We ran DD-r2SCANH with spin-orbit coupling on rhombohedral Y$_4$CO$_2$Se$_2$ (R-3m, No. 166) and found that its computed VBM–CBM gap is 1.44 eV.

We ran HSE06 on RbLuW2O8 (P-3m1) and found that its computed VBM–CBM gap is 6.32 eV.

When NaBe2NF2 (P-3m1) is calculated with r2SCAN+rVV10, the computed VBM–CBM gap is 5.36 eV.

We ran DD-RSH-CAM with spin-orbit coupling on tetragonal Rb$_2$NaLuBr$_6$ (I4/m, No. 87) and found that its computed VBM–CBM gap is 7.36 eV.

When hexagonal Ca$_2$EuB$_6$ (P6/mmm, No. 191) is calculated with r2SCAN, the computed VBM–CBM gap is 0.00 eV.

As measured, Hf3N4 (cubic (c-Hf3N4), I-43d) has a band gap of 1.8 eV. When Hf3N4 (R-3) is calculated with PBE, the computed VBM–CBM gap is 1.55 eV.

When triclinic Na$_5$CoO$_4$F$_2$ (P-1, No. 2) is calculated with HSE06, the computed VBM–CBM gap is 2.71 eV.

When monoclinic HgB$_2$O$_4$ (P2$_1$/c, No. 14) is calculated with r2SCAN+rVV10, the computed VBM–CBM gap is 3.73 eV.